First-principles data

Na3Sc2AlSb3H3 in R3 by PET-MAD-S 1.6+D3(BJ) (machine-learned potential) (remark: doubtful: the cell is unstable against strain in DFT) => elastic stiffness c44 14.79 GPa, Poisson's ratio (Voigt–Reuss–Hill average) 0.375
Cu2GaAlSe4 in I-42m by HSE => heat of formation -0.7 eV/atom
Zn4InGaO7 in P63/mmc, (0001) biaxial strain, ε = +1.2% by GGA-PBEsol (remark: doubtful) => orientationally averaged electronic relative permittivity ε_r,∞ 4.841, static refractive index n(0) averaged over directions 2.200
CsVP2 in Fd-3m by r²SCAN (remark: without LO-TO splitting) => highest Γ-point phonon frequency 520 1/cm
MnPtNi4 in Cmmm, -1.5% uniaxial strain along [100] by r²SCAN => average volume per atom 12 A^3/atom
ordered PbS0.5Se0.5 in I-42d by r²SCAN => heat of formation -0.4 eV/atom
Be2Sn2PAs3 in C2, +3% (001) biaxial strain, out-of-plane dimension fixed by GGA-PBEsol => lowest q = 0 optical phonon frequency ν_opt (minus sign if imaginary) 83.37 1/cm
Sc2ZrGa in Pmm2 by HSE => computed energy band gap 0.0 eV
Y2IrAgC in P4/mmm by HSE => bulk modulus K 123 GPa
Pt2Si in I4/mmm, +5.4% shear, axes [110] and [001] by optB88-vdW (remark: without LO-TO splitting) => highest Γ-point phonon frequency 336 1/cm
B3 BeS, (110) biaxial strain, ε = +1% by r²SCAN => average volume per atom 15 A^3/atom
Pd2AuZn3 in P4/mmm, (001) biaxial strain, ε = +0.5% by HSE => lowest q = 0 optical phonon frequency ν_opt (minus sign if imaginary) 59.56 1/cm
L12 Co3Pt by r²SCAN => average volume per atom 12 A^3/atom
omega-phase Ti by LDA => N(E) within ~0.4 eV of E_F 1.127 states/eV per atom
SrMgPdSi2 in I-4m2 by HSE => lowest q = 0 optical phonon frequency ν_opt (minus sign if imaginary) 106.0 1/cm
NaHf2N3 in P-3m1 by GGA-PBEsol => total (electronic + ionic) dielectric constant 33
Mg3BN3 in P4/mmm, at 8 GPa by r²SCAN => a-axis lattice constant 3.018 Å, cell parameter along the c axis 7.709 Å, volumetric mass density 2.974 g/cc, average nearest-neighbour interatomic distance 1.727 Å, shortest center-to-vertex distance in the Mg coordination polyhedron 1.986 Å, distance from magnesium to the furthest atom in its first coordination sphere 2.200 Å [experiment: Mg3BN3 (tetragonal, high-pressure phase): density = 2.8 g/cm³ (calculated from lattice parameters)]
Ag3BiSe4 in I-42m by GGA-PBEsol (remark: without LO-TO splitting) => highest Γ-point phonon frequency 176 1/cm
Zn2CdO3 in Cmc21 by GGA-PBEsol => average volume per atom 13 A^3/atom
La2Zn2GeSn in Amm2 by GGA-PBEsol => N(E) within ~0.4 eV of E_F 0.635 states/eV per atom
AuInTe2 in P-4m2 by PET-OMAD-S (machine-learned potential) (remark: without LO-TO splitting) => highest Γ-point phonon frequency 162 1/cm
RbI2 in C2/m by r²SCAN (remark: without LO-TO splitting) => highest Γ-point phonon frequency 159 1/cm
Ta2Hf2MoP5 in P-6m2 by GGA-PBEsol => N(E) within ~0.2 eV of E_F 0.593 states/eV per atom, isotropic shear modulus μ (Hill approximation) 107.3 GPa, Young's modulus (Voigt–Reuss–Hill average) 269.8 GPa, elastic stiffness c11 259.1 GPa, elastic stiffness c12 116.1 GPa, elastic stiffness c13 143.6 GPa
BaMgPH in P3m1 by r²SCAN => electron effective mass 0.43 m0